DFT results

LDA run on BiBaLiI₃Cl₃ (P1) (remark: doubtful: it includes the strain energy of another functional's geometry) finished: mixing energy relative to LiBaBiCl₆ and LiBaBiI₆ in the P312 structure = -21.18 meV per atom